Calculated properties

| Compound | Symmetry | Functional | Result | expt. |
|---|---|---|---|---|
| osmium diantimonide (OsSb2) | Pnnm | DFT (PBE) | crystal density 10.88 g/cc; formation energy with respect to competing phases 9 meV atom⁻¹; E_coh per atom 4.59 eV/atom | density = 11.291 g/cm³ (loellingite) |
| dicesium telluride (Cs2Te) | Fm-3m | optB86b-vdW | crystal density 3.80 g/cc | Cs2Te (Pnma): density = 4.3 g/cm³ (pycnometric) |
| AgKSe | P4/nmm | DFT (PBE) | crystal density 4.65 g/cc; formation energy with respect to competing phases 38 meV atom⁻¹; E_coh per atom 2.67 eV/atom | density = 4.84 g/cm³ (PbFCl type, X-ray density, X-ray diffraction) |
| Th6Tl2C | Fm-3m | r2SCAN+rVV10 | crystal density 12.10 g/cc; E_coh per atom 5.77 eV/atom; density of states at the Fermi level 0.985 per eV per atom | - |
| Ag3AsCl6 | C2/m | r2SCAN meta-GGA | crystal density 4.03 g/cc; formation energy with respect to competing phases 21 meV atom⁻¹; E_coh per atom 2.63 eV/atom | - |
| Lu2TeI2 | R-3m | r2SCAN+rVV10 | crystal density 7.70 g/cc; E_coh per atom 4.18 eV/atom; density of states at the Fermi level 0.418 per eV per atom | - |
| Rb2Se3 | Cmc21 | DFT (PBE) | crystal density 3.79 g/cc; formation energy with respect to competing phases -24 meV atom⁻¹; E_coh per atom 2.69 eV/atom | - |
| Eu2PtAsCl | R3m | r2SCAN meta-GGA | crystal density 8.10 g/cc; formation energy with respect to competing phases 61 meV atom⁻¹; E_coh per atom 4.51 eV/atom; density of states at the Fermi level 0.31 per eV per atom | - |
| KMoO3 | Pm-3m | rev-vdW-DF2 | crystal density 5.02 g/cc; density of states at the Fermi level 0.222 per eV per atom | - |
| Eu2IBrF2 | P21/m | r2SCAN+rVV10 | crystal density 6.51 g/cc; formation energy with respect to competing phases 14 meV atom⁻¹; E_coh per atom 4.77 eV/atom | - |
| F2O5U3 | C2/m | r2SCAN meta-GGA | crystal density 10.50 g/cc; E_coh per atom 6.96 eV/atom | - |
| Ti2Mn3Ge3O | P63/mcm | r2SCAN meta-GGA | crystal density 6.34 g/cc; formation energy with respect to competing phases 214 meV atom⁻¹; E_coh per atom 4.41 eV/atom; density of states at the Fermi level 0.55 per eV per atom | - |
| Mg3SbAs | Pnma | r2SCAN+rVV10 | crystal density 3.41 g/cc; formation energy with respect to competing phases 15 meV atom⁻¹; E_coh per atom 2.88 eV/atom | - |
| B4C3 | I-43d | r2SCAN meta-GGA | crystal density 2.54 g/cc; E_coh per atom 6.61 eV/atom | - |
| CoMnSi | P4/nmm | r2SCAN meta-GGA | crystal density 6.18 g/cc; E_coh per atom 4.58 eV/atom; density of states at the Fermi level 0.238 per eV per atom | - |
| AgMg2Rh | Fm-3m | DFT (PBE) | crystal density 6.50 g/cc; formation energy with respect to competing phases -21 meV atom⁻¹; E_coh per atom 3.18 eV/atom; density of states at the Fermi level 0.40 per eV per atom | - |
| As2Au3CsRb2 | R-3m | r2SCAN+rVV10 | crystal density 7.26 g/cc; formation energy with respect to competing phases -15 meV atom⁻¹; E_coh per atom 3.08 eV/atom | - |
| B4CrLu | Cmmm | r2SCAN meta-GGA | crystal density 7.94 g/cc; formation energy with respect to competing phases 6 meV atom⁻¹; E_coh per atom 6.16 eV/atom; density of states at the Fermi level 0.03 per eV per atom | - |
| zirconium pentatelluride (ZrTe5) | Cmcm | r2SCAN+rVV10 | crystal density 5.95 g/cc; formation energy with respect to competing phases -19 meV atom⁻¹; E_coh per atom 3.66 eV/atom; density of states at the Fermi level 0.03 per eV per atom | density = 6.079 g/cm³ (298 K, pycnometry) |
| Cs2LaLuO4 | P-3m1 | r2SCAN+rVV10 | crystal density 6.97 g/cc; formation energy with respect to competing phases 44 meV atom⁻¹; E_coh per atom 5.57 eV/atom | - |
| YMg2Al | Cmcm | DFT (PBE) | crystal density 2.92 g/cc; E_coh per atom 2.84 eV/atom; density of states at the Fermi level 0.45 per eV per atom | - |
| PRuV | P-62m | r2SCAN meta-GGA | crystal density 7.66 g/cc; formation energy with respect to competing phases 27 meV atom⁻¹; E_coh per atom 5.56 eV/atom; density of states at the Fermi level 0.58 per eV per atom | - |
| Rh2Al3 | P-3m1 | r2SCAN meta-GGA | crystal density 6.24 g/cc; E_coh per atom 5.22 eV/atom; density of states at the Fermi level 0.602 per eV per atom | - |
| CsCuH2 | I4/mcm | r2SCAN meta-GGA | crystal density 3.83 g/cc; E_coh per atom 2.38 eV/atom | - |
| Ag2CaLiP2 | P-3m1 | r2SCAN meta-GGA | crystal density 4.97 g/cc; E_coh per atom 3.26 eV/atom; density of states at the Fermi level 0.455 per eV per atom | - |
| Na2HgS2 | C2/m | r2SCAN meta-GGA | crystal density 4.11 g/cc; formation energy with respect to competing phases 22 meV atom⁻¹; E_coh per atom 2.61 eV/atom | - |
| Ni3O3(OH) | C2/m | r2SCAN+U | crystal density 5.57 g/cc; formation energy with respect to competing phases 93 meV atom⁻¹ | - |
| Lu2NiIr3 | R-3m | DFT (PBE) | crystal density 16.13 g/cc; E_coh per atom 6.60 eV/atom; density of states at the Fermi level 0.77 per eV per atom | - |
| Lu12Mg3Ni2 | I4/mmm | r2SCAN meta-GGA | crystal density 8.77 g/cc; formation energy with respect to competing phases 41 meV atom⁻¹; E_coh per atom 4.00 eV/atom; density of states at the Fermi level 0.78 per eV per atom | - |
| Mn3NZn | Pm-3m | DFT (PBE) | crystal density 7.22 g/cc; formation energy with respect to competing phases -24 meV atom⁻¹; E_coh per atom 3.83 eV/atom; density of states at the Fermi level 0.57 per eV per atom | - |
| CoGa2Se4 | I-4 | r2SCAN meta-GGA | crystal density 5.10 g/cc; formation energy with respect to competing phases -21 meV atom⁻¹; E_coh per atom 3.54 eV/atom | - |
| Fe4ScTi | F-43m | r2SCAN meta-GGA | crystal density 6.27 g/cc; formation energy with respect to competing phases -10 meV atom⁻¹; E_coh per atom 4.78 eV/atom; density of states at the Fermi level 0.41 per eV per atom | - |